Simulation summary

* amorphous InGaZnO4 of low density (4.75 g/cm³), O atom (bonded to 2 In and 2 Zn; 3.85 Å from the defect) at interstitial H (charge -1; as H on metal; nearest metals Ga at 1.6 Å, In at 2.9 Å, Zn at 2.9 Å, In at 3.1 Å and Zn at 3.1 Å): r2SCAN (remark: not checked against measurements; a learned potential made the glass; the structure isn't a minimum in HSE06; usually not the lowest form at this charge; includes a lasting rearrangement of the glass; without the cell's charged background, about 0.2 eV higher per unit of positive charge; with the core hole its sign may differ) ΔEB(O 1s, initial state) with respect to the pristine-film O average -0.55 eV, initial-state contribution to the O 1s binding energy shift, referenced to the same atom with no defect present -0.03 eV